ordered Sc0.5In0.5N in P3m1, trigonal, ε_[1-100] = -1.5%, uniaxial by PET-OMat-S (machine-learned potential) -> volume 15.2 Å³/atom
Mg2Zn3S3Te2 in R3m, rhombohedral, constrained to the Cd2Zn3S3Te2 lattice by DFT-HSE06 -> computed band gap 1.19 eV
intermetallic TiNb5In2 in I4/mmm, tetragonal by DFT-HSE06 -> computed band gap 0.00 eV
wurtzite boron phosphide, under biaxial strain of +2.25% in the (11-20) plane by WC -> energy relative to the unstrained cell 15.93 meV/atom, mean in-plane stress, positive in tension 9.188 GPa